Simulation summary

ZrSi2 [Cmcm], free-standing 1.56 nm diameter [001] nanowire, 42 atoms per repeat, as Zr14Si28; PBEsol on rescaled r²SCAN geometries (remark: not checked against measurements; partly reconstructed from the ideal cut); excess energy over the bulk crystal (0 K) 0.517 eV/atom; excess energy per nominal surface area (0 K) 1.97 J/m²
transition state 4 for HF2⁻-mediated Ta-O bond scission in TaO(OH)2-OTaO(OH)2, a cluster model of Ta2O5, in aqueous solution, 3 further explicit waters, etchant at 1 mol/L, a path on which the metal first binds the new group; at this point: 2 H transfers; B3LYP-D4/C-PCM; Ta-O distance (bond to the leaving group) 2.004 Å; magnitude of the imaginary frequency 644 cm-1
a-InGaZnO (In:Ga:Zn = 1:4:1), O atom (neighbours Ga at 1.80 Å (which has 4 O), Ga at 2.04 Å (5 O), In at 2.14 Å (6 O)), sample 1, generated by quenching, no defect introduced, smeared by 1 eV, energy axis anchored to the peak position measured for ZnO; LAK with a full core hole on r²SCAN geometries (remark: such values missed their lab check; a learned potential made the glass); onset of the O K-edge absorption (where the cross-section reaches 0.25 Mb) 531.75 eV; centroid of the O K-edge absorption (over 528 to 548 eV) 538.48 eV; peak energy of the O K-edge absorption (1st of 5 peaks) 534.5 eV; peak energy of the O K-edge absorption (2nd of 5 peaks) 538.1 eV; peak energy of the O K-edge absorption (3rd of 5 peaks) 540.0 eV; peak energy of the O K-edge absorption (4th of 5 peaks) 541.8 eV
wurtzite AlN, pair made of a calcium-for-aluminum substitution and a lithium-for-aluminum substitution (Ca(Al)–Li(Al)), charge 0, spin 1/2, about C1 symmetry, nucleus: N with 1 N at 1.39 Å, 2 Al at 1.95 to 1.96 Å and 1 Li at 1.96 Å, 1.39 Å from the atom with the most spin; r²SCAN on HSE06 geometries (remark: in a test radical the isotropic part was over 25% off the all-electron value); isotropic ¹⁴N hyperfine coupling a 24.3 MHz; axial ¹⁴N hyperfine coupling b (A∥ = a + 2b) 20.9 MHz
indium gallium oxide (amorphous, 1 In per 5 Ga), O atom (bonded to 3 Ga; 3.16 Å from the defect) at an O vacancy (charge 0; the missing O was bonded to 3 Ga; nearest metals Ga at 1.7 Å, Ga at 2.2 Å, Ga at 2.2 Å, Ga at 3.4 Å and Ga at 3.5 Å); r2SCAN meta-GGA (remark: not checked against measurements; a learned potential made the glass; includes a lasting rearrangement of the glass; with the core hole its sign may differ); initial-state O 1s binding-energy shift (relative to its element's mean in the defect-free film) 0.23 eV; initial-state O 1s binding-energy shift (relative to the same atom without the defect) 0.35 eV
MgZn3Se4 [P-43m], Hf on Mg's site, an ordered alloy, in the growth that favours it most, with chemical potentials relative to the elements of -1.25 eV for Hf and -1.24 eV for Mg; r²SCAN with HSE06 band edges + a polaron self-interaction correction (remark: not checked against measurements); formation energy with Fermi level at valence band top (charge +1) 0.13 eV
hexagonal Zr [P6_3/mmc], Mo_Zr at the prismatic ⟨a⟩ edge dislocation, 1/3⟨11-20⟩(1-100) slip system, line direction ξ = [0001], 1 defect per 10.2 Å of line length; DFT (PBEsol) (remark: the same calculation in r2SCAN missed its lab check in other metals); binding energy to the dislocation (positive if they attract) 1.01 eV
B3-type ZnO with cation-site occupancies of 4.17% Na and 4.17% Y, zero pressure, one Zn44Na2Y2O48 SQS; r²SCAN+rVV10; effective coordination number of Zn 4.0; mean bond length of Zn 1.967 Å; effective coordination number of Y 4.0; mean bond length of Y 2.134 Å; effective coordination number of Na 3.9; mean bond length of Na 2.193 Å
beta-Si3N4, pair made of an aluminum-for-silicon substitution and a carbon-for-silicon substitution (Al(Si)–C(Si)), N↑ − N↓ equivalent to 1 μB at q = 0 and 0 μB at q = -1, higher-lying local minimum at q = 0; HISS (remark: such values missed their lab check); emission width at 0 K (electron capture at charge 0) 0.70 eV
InN(000-1)-(2×2)-In_ad, clean surface, reaction SiH4(g) → SiH3* + H* (dissociative adsorption; SiH3 goes to the N rest atom and H to the In adatom) at an adatom and the nearest rest atom (bare In and bare N), lateral cell area of 1.30 nm²; RPBE//r²SCAN+rVV10 (remark: not checked against measurements); adsorption energy before reaction (negative if bound) 0.07 eV; reaction energy (from the separated reactants to the product) -2.29 eV
cubic niobium carbide (NbC) [Fm-3m], vacancy-mediated silicon diffusion, substitutional on the Nb site, paired with V_Nb; r2SCAN meta-GGA (remark: not checked against measurements); solute-vacancy binding energy (positive if they attract) 0.13 eV
θ-Al2O3 [C2/m], N on O's site next to a vacancy of Al, charge +1, spin 1/2, on the Al site with 4 O at a mean 1.77 Å and the O site with 3 Al at a mean 1.83 Å, about C1 symmetry, nucleus: Al with 6 O at 1.83 to 2.07 Å, 3.12 Å from the atom with the most spin; PBEsol on HSE06 geometries; quadrupole coupling eQVzz/h of ²⁷Al 7.43 MHz; net spin on the atom (in its Voronoi cell) 0.013 electrons
amorphous In-Ga oxide (In:Ga = 3:1), O atom (bonded to 4 In; 3.30 Å from the defect) at an O vacancy (charge 0; the missing O was bonded to 3 In and 1 Ga; nearest metals In at 1.5 Å, In at 2.4 Å, Ga at 2.5 Å, In at 2.6 Å and In at 2.8 Å); r2SCAN meta-GGA (remark: not checked against measurements; a learned potential made the glass; it may ionize in a larger cell; includes a lasting rearrangement of the glass; with the core hole its sign may differ); initial-state O 1s binding-energy shift (relative to its element's mean in the defect-free film) 0.20 eV; initial-state O 1s binding-energy shift (relative to the same atom without the defect) -0.16 eV
oxygen vacancy with added fluorine near the interface between Al2O3 and (001) germanium, d = 0.4 Å from interface 1 (upper Ge(001)/a-Al2O3 interface) into amorphous Al2O3; HSE06 hybrid DFT (remark: one site in one model; includes a wider rearrangement of the stack; the carrier is trapped on other atoms nearby; its rebonding leaves an atom further out short of a bond; its depth differs with its charge; not checked against measurements); binding energy (positive if bound) relative to a free F atom (charge -1 before and after) 4.97 eV
interstitial hydrogen in amorphous indium tin zinc oxide (In:Sn:Zn = 3:1:2), 145-atom supercell, sample 6, E_F at the CBM, referenced to ½H2; DD-PBE0 (remark: a learned potential made the glass; not checked against measurements); formation energy at the most stable site (charge +1) -0.96 eV; formation energy at the most stable site (charge -1, counting only the hydride at -1) 0.73 eV
tetragonal tantalum silicide (Ta2Si) [I4/mcm], freestanding NW (wire axis ∥ [001], D = 0.64 nm), longitudinal transport at 300 K, one 10-atom Ta6Si4 unit per period; RPBE on rescaled r²SCAN geometries (remark: not checked against measurements; functionals differ widely on its moments); ballistic conductance (Fermi level shifted by -0.2 eV) 2.52 G₀; ballistic conductance (Fermi level shifted by -0.1 eV) 0.959 G₀; ballistic conductance (Fermi level shifted by +0.1 eV) 0.663 G₀; ballistic conductance (Fermi level shifted by +0.2 eV) 1.00 G₀